First-principles data

BiScSeTe₂, 2D sheet; DFT-HSE06; electron affinity χ 4.4 eV
rhombohedral BiSbSe₃ (R3m), 2D sheet, 3 layers; HSEsol (remark: doubtful); electron affinity χ 5.0 eV
HgTe (F-43m), (110) surface, 9.4 Å film; DFT-PBE; electron affinity χ 4.3 eV [observed: HgTe (F-43m): electron affinity = 5.5 eV]
wurtzite AlP(101̄0) surface (P6₃mc), 10.0 Å film; r2SCAN+rVV10; electron affinity χ 3.8 eV
NaCl-type CsCl(110) surface, 12.5 Å film; WC; electron affinity χ 0.6 eV
w-AlN(112̄0) surface, 9.3 Å film; DFT-r2SCAN; electron affinity χ 2.6 eV [observed: AlN (wurtzite, P63mc): electron affinity = 1.9 eV (298 K)]
3R-MoSe₂, 2D sheet, 5 layers; revTPSS (remark: doubtful); electron affinity χ 4.0 eV
CaAl2PbSi (P3m1), (11-20) surface, 4.3 Å film; PBE+D3(BJ); electron affinity χ 3.5 eV